Calculated properties

crystal, system, theory, remark, result
polar Pca2₁ phase of ZrO2 with 3.12 cat.% Si and 3.12 cat.% Ti, "cell and ions relaxed to zero stress, single Zr30SiTiO64 SQS cell", r2SCAN+rVV10, the polar phase is strongly distorted; linear only in small fields, "one third of the trace of the static dielectric tensor at fixed strain 43.2; κ along the long axis a (static, fixed strain) 20.1; static dielectric tensor component ε22 at constant strain 35.0; low-frequency dielectric constant along [001], the polar axis, at constant strain 74.6"
perovskite SrZrO3 with 1 La_Sr and 1 Li_Sr substitutions in 8 formula units, "Pm-symmetry configuration, lowest in energy of those found, stress σ = 0", r2SCAN+rVV10, not checked against measurements, mean bond distance around Zr 2.097 angstrom; shortest Zr–ligand distance 2.052 angstrom; ECN of Zr 6; max. Zr displacement from ideal site 0.10 angstrom; max. O displacement from ideal site 0.58 angstrom
clean β-Ga2O3(010), "ordered monolayer of the carboxylic acid C7H6O2 (R-COOH → RCOO* + H*, R = phenyl, H* on a surface anion), Γ = 1.46 molecules nm⁻², 1/cell", optB88-vdW on rev-vdW-DF2 geometries, "not checked against measurements; the uncoated surface has a lower, rebuilt form", SAM formation energy per molecule vs the unfunctionalized surface and gas-phase precursor (negative if exothermic) -3.44 eV
SiO2 film on the Si(110) substrate, Si atom (bonded to 1 O at 1.62 Å and 3 Si at 2.33 to 2.34 Å; bonded to the added O; 9.0 Å into the Si from the interface) at interstitial O (charge 0; 7.9 Å into the Si from the interface) in a stack, HSE06 ΔSCF, atoms' shifts narrowly missed their lab check; one small model of the interface; the frozen core made Si's shifts 12% too large in test molecules, ΔEB(Si 2p) relative to the same atom in the defect-free system 0.57 eV
cyclo[CH(SiI2)CHCHCHCH]* → Cp(ads) + SiI2* on the Si/Ti-terminated (0001) surface of Ti5Si3, -, harmonic transition-state theory on rev-vdW-DF2, this method missed its lab check on barriers; the program warned about an electronic state, "300 °C reverse rate constant per site at unit coverages, log10(k/s⁻¹) -8.0"
vapor-phase conversion of Rh(CH2CHCH2)(CO)2 into RhH(CH2CHCH2)(SiH3)(CO)2 via SiH4 oxidative addition, -, transition-state theory with Eckart tunneling on PW6B95-D3(BJ)//ωB97X-D3(BJ), "the same calculation in ωB97M-V missed its lab check on rates; a lower saddle may exist; part of the path wasn't followed, so the barrier may be higher; may be far slower at low pressure", common logarithm of the high-pressure limiting rate coefficient in cm³ molecule⁻¹ s⁻¹ at 100 °C -16.3; common logarithm of the high-pressure limiting rate coefficient in cm³ molecule⁻¹ s⁻¹ at 200 °C -15.7; common logarithm of the high-pressure limiting rate coefficient in cm³ molecule⁻¹ s⁻¹ at 300 °C -15.3; common logarithm of the high-pressure limiting rate coefficient in cm³ molecule⁻¹ s⁻¹ at 400 °C -15.0
wurtzite ZnO, "sodium–sulfur complex (Na_Zn–S_O), charge 0, spin 1/2, about C3v symmetry, nucleus: O with 4 Zn at 1.96 to 1.98 Å, 3.21 Å from the atom with the most spin, mean of 3 alike", r2SCAN on HSE06 geometries, this charge is never the stable one, integrated spin magnetization in the atom's Voronoi volume 0.047 electrons
"elementary step CH3CH2CH3* → CH3CHCH3* + H* on the Al/Cu-terminated η2-CuAl(001) surface, with cell axes ordered b < c < a", -, r2SCAN+rVV10//rev-vdW-DF2, the same calculation in rev-vdW-DF2 missed its lab check, "forward barrier Ea,fwd, referenced to the adsorbed reactant 1.37 eV; transition-state energy referenced to the vapour-phase reactant 1.04 eV"